orthorhombic WO3 (No. 63) | r²SCAN | magnetic moment per atom: 0.00 μ_B/atom
monoclinic SiClF2 (No. 14) | r2SCAN+rVV10 | ΔE_f: -2.55 eV atom⁻¹
rhombohedral Zr2B2S (No. 166) | PBEsol | magnetic moment per atom: 0.00 μ_B/atom
Na2Sr2Pd (I4/mmm) | r²SCAN | ΔE_f: -0.23 eV atom⁻¹
orthorhombic Li6NiZn2Ge3 (No. 44) | r²SCAN | magnetic moment per atom: 0.00 μ_B/atom
Nb2N3 (P-4m2) | PBEsol | logarithmic average phonon frequency ω_log: 33.5 meV | London magnetic penetration depth of the defect-free crystal: 67 nm | superconducting coherence length in the clean limit: 86 nm | relative spread of the superconducting gap Δ_k across the Fermi surface: 25 % | electron–phonon coupling constant times mean square phonon energy: 1022 meV²
Ce2N2S (P-3m1), temperature: 300 | r²SCAN | κ_L along the highest-κ direction at 300 K (r2SCAN, BTE): 16.49 W m-1 K-1 | worst-direction phonon thermal conductivity k_ph at 300 K (Boltzmann transport, r2SCAN): 10.46 W m-1 K-1 | lattice thermal conductivity anisotropy ratio κ_max/κ_min at 300 K (BTE, r2SCAN): 1.58 | direction-averaged phonon thermal conductivity of the isotopically pure crystal at 300 K from the Boltzmann transport equation with r2SCAN: 14.53 W m-1 K-1 | mean phonon Γ/ω at 300 K (r2SCAN BTE): 1.3 % | relative coherence contribution to the lattice thermal conductivity at 300 K (BTE, r2SCAN): 1 %
padmaite (BiPdSe) | r2SCAN+rVV10 | ρ_calc: 9.70 g/cm3 | formation energy with respect to competing phases: -32 meV/atom | cohesive energy: 3.65 eV atom⁻¹ | density of states at the Fermi level: 0.39 per eV per atom [experiment: density = 9.86 g/cm³ (padmaite)]